O vacancy near the monoclinic-HfO2(001)/amorphous-SiO2 interface, 3.4 Å into monoclinic HfO2 from interface 1, site bonded to 3 Hf / HSE06 hybrid DFT (remark: one site in one model; the defect moves or rebonds away from this site; this method missed its lab check) / (+2/0) charge transition level above the VBM of monoclinic HfO2 4.41 eV / E_CBM(monoclinic HfO2) − ε(+2/0) 1.27 eV / (+2/0) charge transition level above the a-SiO2 VBM 4.96 eV / separation between the amorphous SiO2 conduction-band edge and the +2/0 trap level, E_C − E_t 2.51 eV